Calculations on cubic rocksalt (B1) ZnO with 25% calcium substitution on the cation sublattice (stress-free, one quasi-random Zn36Ca12O48 cell) with r2SCAN+rVV10 yield an effective coordination number of Zn of 5.7, a mean bond length of Zn of 2.147 Å, an effective coordination number of Ca of 5.9, a mean bond length of Ca of 2.286 Å, an effective coordination number of O of 5.7 and a mean bond length of O of 2.175 Å.